formula & system & theory & remark & result \\
\hline
Si(111) with a single hydrogen atom chemisorbed on each first-layer silicon atom & etch step (*Si)GeHCl2 + H2O(g) → *SiH + GeHCl2(OH)(g) (H2O breaking the last Ge-Si back bond), supercell cross-section 1.15 nm² & r2SCAN+rVV10 & - & change in outward dipole moment per cell from the initial surface to the transition state 0.39 e Å; Hirshfeld charge on the reacting Si atom at the transition state -0.08 e; Hirshfeld charge on the reacting Ge atom at the transition state 0.42 e; Hirshfeld charge on the reacting O atom at the transition state -0.16 e; Hirshfeld charge on the reacting H atom at the transition state 0.07 e; change in outward dipole moment per cell after the reaction step and removal of any gaseous product, relative to the surface before the step 0.31 e Å \\
SiO$_2$ (amorphous, OH surface density 4.1/nm²) & etch step (*O)SiCl3 + HCl(g) + H2O(g) → *OH + H2O(g) + SiCl4(g) (HCl breaking the last Si-O back bond, with H2O as the proton's relay; once the site has reacted with 2 HCl), central Si with r(Si–O) = 1.61 Å and r(Si–Cl) = 2.01, 2.03, 2.04 Å before reaction, scissile bond 1.61 Å, A$_{cell}$ = 1.45 nm² & r2SCAN+rVV10 & one patch of a glass that a learned potential made; one site of one small amorphous model; the surface is metastable, as it has a lower form & change in outward dipole moment per cell after the reaction step and removal of any gaseous product, relative to the surface before the step 0.06 e Å \\